First-principles data

1. As2 Bi1 Cl2 V1 [Pm]: PBE (remark: doubtful: it includes the strain energy of another functional's geometry) formation energy -0.4 eV/atom
2. Mg1 P2 Ru1 [R3m], at a pressure of 3 GPa: r2SCAN density of states within about 0.2 eV of the Fermi energy 0.810 states/eV per atom, mean magnitude of the group velocity on the Fermi surface 3.562 10⁵ m/s
3. Bi2 S1 Te2 [R3̄m], under biaxial strain of +1.2% in the (0001) plane: PET-OMAD-S+D3(BJ) (machine-learned potential) (remark: without LO-TO splitting) highest phonon wavenumber at q = 0 (without LO–TO splitting) 199 cm^-1
4. cuprite (dicopper oxide): MACE-MPA-0 (machine-learned potential) bulk modulus B 115 GPa [measured: bulk modulus 111.96 GPa (298 K, adiabatic)]
5. L11 CoPt [R3̄m]: PBEsol net magnetic moment μ 1.0 μB/atom [measured: CoPt (CuAu type, P4/mmm): saturation moment per atom 1 μB (0 K, ordered state)]
6. Cu3CoNi2P3 [Amm2], -1.5% biaxial strain in the (010) plane: PBE density of states at the Fermi energy 0.521 states/eV per atom, energy relative to the unstrained structure 3.829 meV atom⁻¹
7. Ti4CdAlC2 [P-6m2], +1.6% biaxial strain in the (10-10) plane, other dimensions held: PBEsol average nearest-neighbor distance ⟨d_NN⟩ 2.317 angstrom, minimum first-shell distance around Cd 3.062 angstrom, maximum first-shell bond length around cadmium 3.099 angstrom
8. Ca3 Sn2 Y3 [Pmmm]: PBE density of states within about 0.2 eV of the Fermi energy 1.005 states/eV per atom
9. ordered In₀.₁₂₅Ga₀.₆₂₅Al₀.₂₅Se [P3m1], under biaxial strain of +1.5% in the (0001) plane: PBE+D3(BJ) average volume per atom 26 Å³/atom
10. Co1 Fe2 V1 [P4/mmm]: PBEsol (remark: doubtful) net magnetic moment μ 1.1 μB/atom
11. lanthanum lutetium oxide [P2₁/m]: PBE calculated E_g 4.0 eV [measured: LaLuO3 (perovskite, Pnma): optical gap 5.6 eV]
12. C3 N1 Ta4 [Pm3̄m]: PBE isotropic shear modulus μ (Hill approximation) 205.9 GPa, VRH-averaged elastic modulus E 510.8 GPa, elastic modulus C11 748.5 GPa, elastic modulus C12 117.4 GPa, elastic modulus C44 153.7 GPa, Voigt-Reuss-Hill Poisson ratio ν_VRH 0.240
13. Fe2 Ni2 Ru1 [I4mm]: PBEsol theoretical density 9.710 g/cm³, average nearest-neighbor distance ⟨d_NN⟩ 2.490 angstrom, a-axis lattice constant 2.532 angstrom, unit-cell edge length c 17.62 angstrom, avg. NN distance at the Ru site (12 neighbors) 2.550 angstrom
14. C2 Cr1 Ta1 [P3m1], same cell size and shape as TaCrN₂: PBE density of states within about 0.2 eV of the Fermi energy 0.605 states/eV per atom, mean magnitude of the group velocity on the Fermi surface 3.113 10⁵ m/s, spin polarisation near the Fermi level -2.45 %, largest on-site spin moment 1.543 μB
15. ordered Ge₀.₂₅Si₀.₇₅C [P3m1], uniaxial strain ∥ [0001]: +1.5%: HSE06@PBE calculated minimum vertical band gap 4.341 eV
16. Hf1 Nb1 O8 Zr2 [P4̄m2], under biaxial strain of -1.5% in the (110) plane: PBEsol (remark: doubtful) density of states within about 0.4 eV of the Fermi energy 0.250 states/eV per atom